Calculated properties

amorphous HfO₂ with 6.7 OH/nm², reaction O-H* + HfCl4 → O-HfCl3* + HCl at a full inhibitor layer of hexafluoroacetylacetone (enol) (bound by Hhfac + OH* → C5HO2F6* + H2O; 2.5 per nm²), less one molecule per cell,, cell footprint 1.19 nm², gas pressure set to 10 Pa
functional: transition-state theory on ωB97M-V//r2SCAN+rVV10
remark: not checked against measurements; one patch of a glass that a learned potential made; the reference layer relaxed to a lower form; with estimated vibrations
log10 of the site-normalised net rate (s⁻¹) at 150 °C, parallel reactions not considered: 1.7
log10 of the site-normalised net rate (s⁻¹) at 250 °C, parallel reactions not considered: 3.9
log10 of the site-normalised net rate (s⁻¹) at 350 °C, parallel reactions not considered: 4.1

chlorine-functionalized SiO₂(101) in the α-cristobalite phase with 4.9 Cl per nm², reaction MoCl5 → MoCl4(Cl)* + Cl* (in which the surface's Si-Cl bond parts, with what it took from the surface in brackets), 1.63 nm² surface unit cell
functional: HSE06-D3(BJ)//r2SCAN+rVV10 with a CCSD(T) cluster correction
remark: r2SCAN+rVV10 missed its lab check on barriers
E_TS − E(separated reactants): 1.03 eV

bare TiN(100), reaction Ru(EtCp)(NC4H4) → Ru(EtCp)* + NC4H4* (Ru(EtCp)(NC4H4) = (ethylcyclopentadienyl)(pyrrolyl)ruthenium), 1.16 nm² cell
functional: optB88-vdW//r2SCAN+rVV10
remark: not checked against measurements
ΔE, separated reactants → adsorbed products, annealed surface: -2.53 eV

clean (0001) surface of ruthenium, reaction CoCp2 → Co(C5H5)* + C5H5* (CoCp2 = bis(cyclopentadienyl)cobalt) at a full inhibitor layer of bis(dimethylamino)dimethylsilane (bound by SiMe2(NMe2)2 → SiC6H17N2* + ½ H2; 1.9 per nm²), cell footprint 1.57 nm², gas pressure set to 10 Pa
functional: transition-state theory on optB88-vdW//r2SCAN+rVV10
remark: not checked against measurements; from a constrained structure, not a true saddle; the inhibitors move aside, over an unknown barrier; with estimated vibrations
log10 k_fwd (k_fwd in s⁻¹, adsorbed reactant) at 250 °C: 0.1

clean (110) surface of tungsten, reaction [C6H5N]H* + MoOCl4 → [C6H5N]MoCl4(OH)* at a full inhibitor layer of aniline (bound by aniline → C6H6N* + ½ H2; 2.7 per nm²), 1.48 nm² surface unit cell
functional: r2SCAN+rVV10
remark: not checked against measurements
E_TS − E(separated reactants): -2.58 eV
energy barrier with respect to the adsorbed state: 0.93 eV
adsorbed-product state energy with respect to the isolated reactants: -2.68 eV